Calculated properties

## HgCdS2 [Pna21]
HSE06 results
high-frequency dielectric constant: 6.22
refr. index: 2.49
linear birefringence: 0.014
sub-bandgap reflectance: 0.183
αe: 15.4 Å³ per formula unit

## monoclinic SrBa5S6 [C2/m], mobile electrons
HSE06+SOC results
peak thermoelectric power factor per relaxation time at room temperature: 11 ×10¹⁰ W/(m K² s)
peak thermoelectric power factor per relaxation time at 600 K: 28 ×10¹⁰ W/(m K² s)
peak thermoelectric power factor per relaxation time at 900 K: 48 ×10¹⁰ W/(m K² s)

## orthorhombic CrY3S6 [Pnnm]
r²SCAN results
average on-site force constant of Y: 131 N/m
average on-site force constant of Cr: 170 N/m
average on-site force constant of S: 122 N/m

## hexagonal SnCu3 [P63/mmc]
r²SCAN results
a-axis resistivity at room temperature: 7.5 μΩ cm
c-axis resistivity at room temperature: 6.4 μΩ cm
expt.: SnCu3 (phase not stated): resistivity 8.93 μΩ cm (298 K), resistivity 8.9 μΩ cm